Computed values

At the HSE06 hybrid DFT level, F on O's site in BaSr3O4 (Cmmm) (site 4h at 0.26 0 0.5) shows a transition level above valence band (+1/0) of 4.16 eV and a transition level below conduction band (+1/0) of 0.01 eV.

According to DD-RSH-CAM, antisite Ga on the Ca sublattice in CaGaO4B (Ccc2) has a transition level above valence band (+1/-1) of 5.86 eV and a transition level below conduction band (+1/-1) of 2.48 eV.

According to r2SCAN with HSE06 band edges, a S vacancy in Ca3SeS2 (P-3m1) (remark: further charges may be stable) has a transition level above valence band (+2/+1) of 1.35 eV, a transition level below conduction band (+2/+1) of 1.76 eV, a transition level above valence band (+1/0) of 2.45 eV and a transition level below conduction band (+1/0) of 0.66 eV.

At the r2SCAN with HSE06 band edges level, interstitial H in La2Ta3O8S2 (Pnnm) shows a transition level above valence band (+1/0) of 0.79 eV, a transition level below conduction band (+1/0) of 1.01 eV, a transition level above valence band (0/-1) of 1.02 eV and a transition level below conduction band (0/-1) of 0.78 eV.

At the r2SCAN with HSE06 band edges level, C on As's site in Ca3Ge2As4 (P21/c) (site 4e at 0.03 0.69 0.22) shows a transition level above valence band (0/-1) of 0.03 eV and a transition level below conduction band (0/-1) of 1.19 eV.

At the HSE06 hybrid DFT level, N incorporated on the Se sublattice in MgCu2SiTeSe3 (Cm) (site 2a at 0.89 0 0.74) (remark: further charges may be stable) shows a transition level above valence band (0/-1) of 0.42 eV and a transition level below conduction band (0/-1) of 1.36 eV.

According to HSE06 hybrid DFT, a native Se interstitial in TbLiSe2 (R-3m) (remark: further charges may be stable; 4f levels left out) has a transition level above valence band (+2/0) of 0.36 eV, a transition level below conduction band (+2/0) of 1.95 eV, a transition level above valence band (0/-2) of 2.19 eV and a transition level below conduction band (0/-2) of 0.11 eV.

According to r2SCAN meta-GGA, the complex formed by Fe incorporated on the Ga sublattice and Mg incorporated on the Ga sublattice in β-Ga2O3 (C2/m) has a transition level above valence band (+1/0) of 0.56 eV and a transition level above valence band (0/-1) of 1.01 eV.

At the HSE06 hybrid DFT level, F on O's site next to a vacancy of O in α-Al2O3 (R-3c) shows a transition level above valence band (+3/+2) of 3.23 eV, a transition level below conduction band (+3/+2) of 4.87 eV, a transition level above valence band (+2/+1) of 3.61 eV, a transition level below conduction band (+2/+1) of 4.50 eV, a transition level above valence band (+1/0) of 6.70 eV and a transition level below conduction band (+1/0) of 1.41 eV.

At the HSE06 hybrid DFT level, antisite Se on the Zn sublattice in ordered Mg0.125Zn0.875Se (F-43m) (site 4b at 0.5 0.5 0.5) shows a transition level above valence band (-1/-2) of 2.08 eV and a transition level below conduction band (-1/-2) of 0.41 eV.

According to DD-RSH-CAM, an interstitial H atom in B2AsP (P-4m2) has a transition level above valence band (+1/0) of 0.73 eV, a transition level below conduction band (+1/0) of 1.06 eV, a transition level above valence band (0/-1) of 1.54 eV and a transition level below conduction band (0/-1) of 0.24 eV.

At the DD-RSH-CAM level, N incorporated on the Te sublattice in ordered CuGa0.5Al0.5Te2 (I-4) shows a transition level above valence band (0/-1) of 0.04 eV and a transition level below conduction band (0/-1) of 1.86 eV.

At the HSE06 hybrid DFT level, an O vacancy in WSb2O6 (P-1) (site 2i at 0.31 0.12 0.44) (remark: further charges may be stable) shows a transition level above valence band (+2/0) of 2.09 eV and a transition level below conduction band (+2/0) of 0.35 eV.

According to PBE0, the complex formed by P incorporated on the Si sublattice and Ti incorporated on the Si sublattice in beta-Si3N4 (P63/m) (remark: some electrons of P_Si–Ti_Si(-4) may be the host's own; P_Si–Ti_Si(-4) may not be converged; some electrons of P_Si–Ti_Si(-5) may be the host's own; P_Si–Ti_Si(-5) may not be converged) has a transition level above valence band (-4/-5) of 6.03 eV.

At the r2SCAN+rVV10 with HSE06 band edges level, Li incorporated on the Hg sublattice in ordered Hg0.75Cd0.25S (I-42m) (site 4d at 0 0.5 0.25) shows a transition level above valence band (+1/-1) of 0.19 eV and a transition level below conduction band (+1/-1) of 0.63 eV.

According to HSE06 hybrid DFT, N incorporated on the O sublattice in Hf7Ca2O16 (R-3) (site 6c at 0 0 0.43) (remark: further charges may be stable) has a transition level above valence band (+3/+2) of 1.12 eV, a transition level below conduction band (+3/+2) of 4.85 eV, a transition level above valence band (+2/+1) of 1.85 eV, a transition level below conduction band (+2/+1) of 4.12 eV, a transition level above valence band (+1/-1) of 2.06 eV and a transition level below conduction band (+1/-1) of 3.92 eV.